When gaseous Mo(SiH3)2I4 is calculated with ωB97X-D3(BJ) (remark: a species has a lower, rearranged form), the dipole moment is 0.57 D. We ran optB88-vdW//rev-vdW-DF2 on the reaction O2* → 2 O* on Rh(211) precovered with 1.7 MeCp per nm² (1.78 nm² surface supercell) (remark: the same calculation in rev-vdW-DF2 missed its lab check on clean surfaces' barriers; the layer has a lower arrangement that the search missed; counts from the reactant's rearranged layer; the top may be too high, as its layer is in a higher form than the reactant's; any barrier to entering the layer is left out) and found that its energy of the transition state relative to the gas-phase reactant is -2.26 eV. We ran PBEsol on diffusion of Ag along the Σ11 (113)[1-10] symmetric tilt GB in fcc Ir (remark: the same calculation in r2SCAN missed its lab check) and found that its migration barrier of the pair of substitutional Ag and a vacancy on Ir sites (along [1-10]) is 1.75 eV and its migration barrier of the pair of substitutional Ag and a vacancy on Ir sites (along [33-2]) is 2.82 eV. We ran r²SCAN+rVV10//rev-vdW-DF2 on SiH2Cl2* → SiHCl2* + H* on the Si-terminated CoSi2(111) surface with 3.6 CO/nm² preadsorbed (1.12 nm² surface supercell) (remark: the same calculation in rev-vdW-DF2 missed its lab check on clean surfaces' barriers) and found that its activation barrier from the adsorbed reactant is 0.74 eV, its reverse activation barrier from the separately adsorbed products is 1.32 eV and its energy of the transition state relative to the gas-phase reactant is 0.28 eV. We ran TASK on substitutional As on the Ga site near the interface of HfO2 on GaAs(110) (interface 2 (HfO2 at the lower (110) face of GaAs), 1.1 Å into GaAs, bonded to 3 As + 1 O) (remark: one site in one model; the same calculation in HSE06 missed its lab check) and found that its effective correlation energy U (charge +1) is -0.44 eV. We ran PBEsol on HSE06 geometries on Rh on Ti's site in tetragonal SrTiO3 (I4/mcm) (charge 0, spin 1/2, about C1 symmetry, nucleus: Sr with 12 O at 2.64 to 2.88 Å, 3.36 Å from the atom with the most spin) (remark: some of the distortion may be the host's own) and found that its quadrupole coupling eQVzz/h of ⁸⁷Sr is -5.63 MHz and its net spin on the atom (in its Voronoi cell) is 0.001 electrons. We ran PBEsol on BN (#186) (B4 structure, tensile axis ∥ [10-10], uniaxial stress state) (remark: not checked against measurements) and found that its engineering tensile strain at the peak stress is 12.5 %. When AlSb (#216) (under uniaxial tension along [110], all other stress components relaxed) is calculated with RPBE (remark: the same calculation in r2SCAN missed its lab check), the ideal tensile strength (first peak of the true stress) is 9.23 GPa. When the aqueous cleavage of the Si-N bond of Si(NH2)2(OH)-NH2 (a cluster model of silicon nitride) by H3PO4 with H3O⁺ (3 further explicit waters, etchant at 1 mol/L, its parts already together, associative path) is calculated with LC-ωPBE-D3(BJ)/SMD//B3LYP-D4 (remark: this method missed its lab check; no saddle was found, so a constrained structure stands in for it), the Gibbs energy of the first transition state relative to the separated reactants (Si-O forms, 25 °C) is -27.0 kJ/mol. We ran HISS on O on N's site in wurtzite AlN (P63mc) (net spin 1 μB at charge 0 and 0 μB at charge -1) (remark: one charge is never the lowest (negative U); this method missed its lab check) and found that its transition level above valence band (0/-1) is 5.58 eV and its transition level below conduction band (0/-1) is 1.04 eV. We ran LAK on r²SCAN+rVV10 geometries on 2H-MoS2 (space group P63/mmc) with N replacing 1.56% of the S atoms (5.8×10²⁰ cm⁻³) (bulk layered material, ordered neutral dopants, lattice constants fixed at pristine r2SCAN+rVV10 values, SOC neglected) (remark: not checked against measurements) and found that its shift of the valence band edge on doping (aligned at the host's cores) is 0.133 eV, its spectral weight kept by the valence band edge is 84 %, its share of the valence band edge on N is 4.0 %, its shift of the conduction band edge on doping (aligned at the host's cores) is 0.043 eV, its spectral weight kept by the conduction band edge is 95 % and its share of the conduction band edge on N is 0.1 %. We ran r²SCAN+rVV10//rev-vdW-DF2 on the reaction Si3H8* + F* → SiH3SiH2SiH2* + HF* on Si-terminated MnP-type RhSi(011) (axes b < a < c) precovered with 10.1 F per nm² (1.58 nm² cell) (remark: the same calculation in rev-vdW-DF2 missed its lab check on clean surfaces' barriers; the surface itself rearranges; the layer rearranges into a lower form than its reference; the layer has a lower arrangement that the search missed; may include a further rebuilding of the surface; only an estimate, as no saddle converged) and found that its activation barrier from the separately adsorbed reactants is 2.63 eV.